First-principles data

With SOGGA, we obtain for the (0001) surface of Ti6Sn2O (space group P-3m1) (18.9 Å film) a density of electronic states g(E) within roughly 0.2 eV on either side of the Fermi level of 1.145 states/eV per atom.
With LDA, we obtain for the (110) face of cesium rubidium iron fluoride Cs$_{2}$RbFeF$_{6}$ (space group No. 225) (9.7 Å film) a computed bandgap of 1.26 eV.
Calculations on a nanosheet of titanium chloride TiCl$_{2}$ (space group No. 42) (3 layers) with MS1 yield an IP of 4.19 eV.
With PBEsol, we obtain for a neutral Sc vacancy ($\mathrm{V_{Sc}}$) in yttrium scandium hafnium nitride YSc$_{2}$Hf$_{3}$N$_{6}$ (space group No. 12) (36-atom cell) a density of electronic states g(E) within roughly 0.4 eV on either side of the Fermi level of 0.202 states/eV per atom.
With r2SCAN, we obtain for the (010) face of Ti$_{5}$V$_{3}$C$_{2}$N$_{2}$ (space group No. 8) (6.8 Å film) an average nearest-neighbor distance ⟨d$_{NN}$⟩ of 2.002 angstrom, a film thickness t from the outermost nuclear positions of 6.193 angstrom and a minimum interatomic distance of 1.932 angstrom.
Calculations on the (11$\bar{2}$0) face of barium palladium oxide BaPdO$_{3}$ (space group No. 186) (8.5 Å film) with r2SCAN yield a computed direct gap E$_{g}$,dir of 1.438 eV.
With PBEsol, we obtain for V_Co^{0} in Co3AuN (space group Pm-3m) (cell size N_atoms = 35) a density of electronic states g(E) within roughly 0.4 eV on either side of the Fermi level of 1.065 states/eV per atom, an electron spin polarization in an energy window around E$_{F}$ of -62.90 %, a total magnetic moment per cell of 27.87 μB and a maximum local spin moment of 1.383 μB.
Calculations on a (11-20) film of In4P3As (about 10 Å thick ({110} on the underlying cubic axes), with N for the outermost As) with HSEsol yield a computed bandgap of 1.39 eV.
With HSE06, we obtain for the (111) face of K$_{2}$Po (space group No. 225) (14.3 Å film) a γ$_{surf}$ of 0.13 J/m².
With MACE-MPA-0 (machine-learned potential), we obtain for the (110) surface of TiCo3Al2 (space group P4/mmm) (4.1 Å film) a γ$_{surf}$ of 1.91 J/m².
With PBEsol+SOC, we obtain for the (110) face of Co-Pt compound CoPt$_{3}$ (space group No. 47) (8.8 Å film) a density of electronic states g(E) within roughly 0.2 eV on either side of the Fermi level of 1.350 states/eV per atom, a maximum local spin moment of 2.010 μB and a largest single-atom μ$_{orb}$ (magnitude) of 0.101 μB.
With HSE06, we obtain for the (001) face of tungsten phosphide WP$_{4}$ (space group No. 15) (10.9 Å film) a vacuum work function of 5.04 eV.
Calculations on the (100) surface of Ca2BiF (space group P4/nmm) (11.6 Å film) with SCAN+rVV10 (remark: doubtful: it includes the strain energy of another functional's geometry) yield a γ$_{surf}$ of 0.78 J/m².
Calculations on Hg incorporated on the Zn sublattice ($\mathrm{Hg_{Zn}}$) in Ti-W-Zn compound Ti$_{3}$WZn$_{2}$ (space group No. 123) (1 in 8) with HSE06 yield a substitutional energy of 0.12 eV.
Calculations on neutral Li in an interstitial position ($\mathrm{Li_{i}}$) in InGa$_{5}$P$_{3}$As$_{3}$ (space group No. 156) (36-atom cell) with r2SCAN yield a maximum atomic displacement in the host lattice of 0.301 angstrom.
With PBEsol+SOC, we obtain for the (110) face of Pu-Bi compound PuBi (space group No. 225) (6.7 Å film) (remark: not the ground state) a magnetic moment per atom of 2.47 μB/atom.
Calculations on H substituting for O in GeO (space group Pca21) (1 in 16) with rVV10 yield a total magnetic moment per cell of 1 μB and a maximum local spin moment of 0.121 μB.
Calculations on a neutral Ge self-interstitial ($\mathrm{Ge_{i}}$) in La$_{5}$Ge$_{2}$Sb (space group No. 69) (32-atom cell, from the pure elements) with PBEsol yield a formation enthalpy of -0.22 eV.
With HSE06, we obtain for a neutral H interstitial in RbKI2O6 (space group Pm) (30-atom cell) (remark: doubtful: two programs disagree under PBEsol) a maximum local spin moment of 0.788 μB.
With HSE06, we obtain for ordered Cs$_{2}$Te$_{0.5}$S$_{0.5}$Se$_{2}$ (space group No. 8) a crystallographic density D$_{x}$ of 4.120 g/cm^3, an average nearest-neighbor distance ⟨d$_{NN}$⟩ of 2.864 angstrom, a unit-cell parameter a of 11.72 angstrom, a cell parameter along the b axis of 8.142 angstrom, a lattice parameter c of 8.514 angstrom and a conventional unit cell angle β of 92.11 °.
With PBEsol, we obtain for the (100) face of titanium tin nitride Ti$_{3}$Sn$_{2}$N$_{5}$ (space group No. 12) (10.0 Å film) a γ$_{surf}$ of -0.40 J/m².
With WC, we obtain for a (110) thin film of ordered Sr$_{1.5}$Ca$_{0.5}$Zn (about 8 Å thick, with Ba for the outermost Ca) a density of electronic states g(E) within roughly 0.2 eV on either side of the Fermi level of 0.820 states/eV per atom.
With rVV10, we obtain for Ca$_{2}$MgPAs (space group No. 36) (remark: doubtful: it includes the strain energy of another functional's geometry) a ΔH$_{f}$ of -1.09 eV per atom.
Experiment gives KNO2 (phase not stated) a formation enthalpy of -370.3 kJ/mol (298 K). With HSE06, we obtain for KNO$_{2}$ (space group No. 14) a ΔH$_{f}$ of -0.91 eV per atom.
Calculations on the (100) face of barium iodide BaI$_{4}$ (space group No. 2) (23.0 Å film) with MS1 (remark: doubtful: it includes the strain energy of another functional's geometry) yield a γ$_{surf}$ of 0.12 J/m².
Calculations on ordered ZrW$_{0.5}$Mo$_{0.5}$S$_{4}$ (space group No. 25) with r²SCAN+D3(BJ) yield a density of electronic states g(E) within roughly 0.4 eV on either side of the Fermi level of 0.511 states/eV per atom.
Calculations on the (100) face of Ta-Nb-Mo compound TaNb$_{3}$Mo (space group No. 2) (10.3 Å film) with optPBE-vdW yield a density of electronic states g(E) within roughly 0.2 eV on either side of the Fermi level of 1.073 states/eV per atom.
With PBEsol, we obtain for Co incorporated on the vanadium sublattice ($\mathrm{Co_{V}}$) (next to 6 N) in Zr$_{4}$V$_{2}$C$_{3}$N$_{3}$ (space group No. 156) (1 in 6) (remark: doubtful) a total magnetic moment per cell of 2.722 μB.
Calculations on the Ti-Pd-Sn compound Ti$_{2}$Pd$_{2}$Sn (space group No. 166) with PBEsol yield a magnetic moment per atom of 0.29 μB/atom.
Experimentally, Ti5Si4 (P41212) has a = 6.713, c = 12.19 Å (tetragonal, Zr5Si4 type). With r2SCAN, we obtain for Ti5Si4 (space group P41212) a unit-cell parameter a of 6.686 angstrom and a lattice parameter c of 12.15 angstrom.
With HISS+SOC, we obtain for the (111) surface of K2IrBr6 (space group Fm-3m) (5.9 Å film) a computed bandgap of 0.00 eV.
With BEEF-vdW, we obtain for neutral Cu in an interstitial position ($\mathrm{Cu_{i}}$) in barium ruthenium platinum oxide BaRuPtO$_{6}$ (space group No. 149) (27-atom cell, from the pure elements) (remark: doubtful: it includes the strain energy of another functional's geometry) a formation enthalpy of 0.43 eV.